[DFT-PBEsol] molybdenum (Mo), (001) surface, 9.5 Å slab: work function = 3.88 eV [expt.: work function 4.53 eV (bcc, single crystal, (001) face)]
[DFT (r2SCAN)] ZrNi4As2 (P42/mnm), (001) surface, 9.3 Å film: work function = 4.50 eV